compound & symmetry & case & theory & remark & result \\
\hline
4H-silicon carbide & - & S-for-C substitution complexed with a vanadium-for-Si substitution, global-minimum configuration found for each charge state & HSE & not checked against measurements & change in defect formation energy at -1.5% volumetric strain under hydrostatic deformation, charge state +1, Fermi level at the VBM 285 meV; change in defect formation energy at +1.5% volumetric strain under hydrostatic deformation, charge state +1, Fermi level at the VBM -279 meV; ΔE_form (-2% biaxial strain, (001) plane, q = +1, E_F at VBM) 977 meV; ΔE_form (+2% biaxial strain, (001) plane, q = +1, E_F at VBM) -781 meV; change in defect formation energy at -1% strain under uniaxial stress along [100] for charge state +1, most favorable orientation, Fermi level at the VBM 239 meV; change in defect formation energy at +1% strain under uniaxial stress along [100] for charge state +1, most favorable orientation, Fermi level at the VBM -143 meV \\
alpha-Al2O3 & R-3c & Hf on Al's site next to Si on Al's site, in its lowest form at each charge & HSE & not checked against measurements & change in defect formation energy at -1.5% volumetric strain under hydrostatic deformation, charge state -2, Fermi level at the VBM 639 meV; change in defect formation energy at +1.5% volumetric strain under hydrostatic deformation, charge state -2, Fermi level at the VBM -634 meV; ΔE_form (-2% biaxial strain, (001) plane, q = -2, E_F at VBM) 1698 meV; ΔE_form (+2% biaxial strain, (001) plane, q = -2, E_F at VBM) -2075 meV; change in defect formation energy at -1% strain under uniaxial stress along [100] for charge state -2, most favorable orientation, Fermi level at the VBM 287 meV; change in defect formation energy at +1% strain under uniaxial stress along [100] for charge state -2, most favorable orientation, Fermi level at the VBM -375 meV \\
wurtzite aluminum nitride & P63mc, no. 186 & Sc-for-Al substitution complexed with a Sc-for-Al substitution, global-minimum configuration found for each charge state & HSE & not checked against measurements & ΔE^f (q = 0, hydrostatic, ΔV/V_0 = -1.5%) 278 meV; ΔE^f (q = 0, hydrostatic, ΔV/V_0 = +1.5%) -271 meV; formation enthalpy change of the defect in charge state 0 with -2% equibiaxial strain in the (001) plane 722 meV; formation enthalpy change of the defect in charge state 0 with +2% equibiaxial strain in the (001) plane -751 meV; formation enthalpy change of the defect in charge state 0 with uniaxial loading along [100] to -1% strain, preferred orientation 126 meV; formation enthalpy change of the defect in charge state 0 with uniaxial loading along [100] to +1% strain, preferred orientation -138 meV \\